First-principles data

NaCl-type Al0.75Sc0.25N with 8.33% Zn and 8.33% Hf substitution on the cation sublattice, stress-free, one quasi-random Al28Sc12Hf4Zn4N48 cell
functional: PBEsol
remark: the same calculation in r2SCAN+rVV10 missed its lab check
energy relative to the wurtzite phase: 34.2 meV per formula unit

Sr-Zr codoped zincblende GaN with 4.17% and 4.17% of the cations replaced, respectively, stress-free, one quasi-random Ga44Sr2Zr2N48 cell
functional: r²SCAN+rVV10
remark: not checked against measurements
energy relative to the wurtzite phase: 37.8 meV per formula unit

zincblende Zn0.67Mg0.33O with 4.17% Sr cation substitution, stress-free, one quasi-random Zn30Mg16Sr2O48 cell
functional: LDA
remark: not checked against measurements
energy relative to the wurtzite phase: 24.7 meV per formula unit

layered hexagonal (held flat) ZnO with Sn on 2.08% of the cation sites and compensating vacancies on 2.08% of the cation sites, stress-free, one quasi-random Zn46SnO48 cell
functional: PBEsol
remark: not checked against measurements
energy relative to the wurtzite phase: 91.2 meV per formula unit

Li-Ti codoped zincblende GaN with 12.5% and 25% of the cations replaced, respectively, stress-free, one quasi-random Ga30Ti12Li6N48 cell
functional: r²SCAN+rVV10
remark: not checked against measurements
energy relative to the wurtzite phase: 87.6 meV per formula unit

zinc blende GaN with Be on 16.7% of the cation sites and Si on 16.7% of the cation sites, stress-free, one quasi-random Ga32Be8Si8N48 cell
functional: PBEsol
remark: not checked against measurements
energy relative to the wurtzite phase: -17.7 meV per formula unit

In-Gd codoped zincblende AlN with 8.33% and 8.33% of the cations replaced, respectively, stress-free, one quasi-random Al40In4Gd4N48 cell
functional: LDA
remark: not checked against measurements
energy relative to the wurtzite phase: 45.8 meV per formula unit

rs-Zn0.67Mg0.33O with 12.5% Al and 6.25% charge-compensating vacancies on the cation sites, stress-free, one quasi-random Zn23Mg16Al6O48 cell
functional: r²SCAN+rVV10
remark: this method missed its lab check
energy relative to the wurtzite phase: -39.2 meV per formula unit

rs-ZnO with 8.33% La and 4.17% charge-compensating vacancies on the cation sites, stress-free, one quasi-random Zn42La4O48 cell
functional: r²SCAN
remark: the same calculation in r2SCAN+rVV10 missed its lab check
energy relative to the wurtzite phase: 169.9 meV per formula unit

lithium and phosphorus co-doped AlN, hexagonal BN-like polymorph with planarity enforced, 12.5% and 12.5% of cation sites respectively, stress-free, one quasi-random Al36Li6P6N48 cell
functional: LDA
remark: not checked against measurements
energy relative to the wurtzite phase: 121.8 meV per formula unit

Mg-substituted BeO in the layered hexagonal phase, kept flat, with Mg at 50% cation-site occupancy, stress-free, one quasi-random Be24Mg24O48 cell
functional: r²SCAN+rVV10
remark: not checked against measurements
energy relative to the wurtzite phase: 153.7 meV per formula unit

silicon-doped, cation-deficient ZnO, hexagonal BN-like polymorph with planarity enforced, 2.08% dopant and 2.08% compensating vacancies on cation sites, stress-free, one quasi-random Zn46SiO48 cell
functional: HSE06 on r²SCAN+rVV10 geometries
remark: not checked against measurements
energy relative to the wurtzite phase: 122.1 meV per formula unit